{"compound": "wurtzite aluminum nitride", "space_group": "P63mc", "system": "C at an interstitial site, charge -2", "method": "r²SCAN", "remark": "such values missed their lab check, which had only other elements", "defect-induced change in the 2p binding energy of one aluminum atom 1.8 Å from the center of the defect (initial-state model, relative to the perfect crystal) [eV]": -2.07, "Al 2p binding-energy shift from the defect-free crystal in the initial-state approximation (average of 2 atoms 1.9 Å from the defect center) [eV]": -1.48, "defect-induced change in the 2p binding energy of one aluminum atom 2.0 Å from the center of the defect (initial-state model, relative to the perfect crystal) [eV]": -1.19, "defect-induced change in the 2p binding energy of one aluminum atom 2.9 Å from the center of the defect (initial-state model, relative to the perfect crystal) [eV]": -1.46, "Al 2p binding-energy shift from the defect-free crystal in the initial-state approximation (average of 2 atoms 3.4 Å from the defect center) [eV]": -0.66}
{"compound": "gas-phase dissociative electron attachment e⁻ + BCl3(NHMe2) → BCl2(NHMe2)⁻ (as loosely held pieces) + Cl", "method": "r2SCAN-D4//ωB97X-D3(BJ)", "remark": "not checked against measurements", "reaction threshold energy from thermochemistry at 0 K [eV]": 4.71}
{"compound": "dried amorphous SiO2 surface with strained, exposed Si and a free OH density of 1.4 nm⁻²", "system": "surface Si atom (bonded to 4 O, and to F of the adsorbate; 1.5 Å below the adsorbate-free surface's top heavy atom) beside intact adsorbed HfF4, coverage 0.69 per nm²", "method": "r2SCAN on r2SCAN+rVV10 geometries", "remark": "one small patch, and a learned potential made the glass; the surface is metastable, as it has a lower form; partly dissociated, with a bond stretched by over 18%; at best metastable, as a reacted form is lower", "initial-state Bader charge of Si (no core hole) [e]": 3.23, "Bader charge of Si with the core hole (hole charge included) [e]": 3.37}
{"compound": "substitutional N at the O site in an amorphous Al2O3 stack between Mo(110) electrodes with 6.2 extra O/nm²", "system": "1.0 Å from the electrode's outer plane at interface 1, at a site bonded to 1 Al + 3 Mo, 8.9×10¹³ per cm²", "method": "LAK", "remark": "one site in one model; the defect moves or rebonds away from this site", "number of electrons donated to the metal gate by the defect, Bader partitioning": -0.20, "q_B(N), the net Bader charge [e]": -1.66}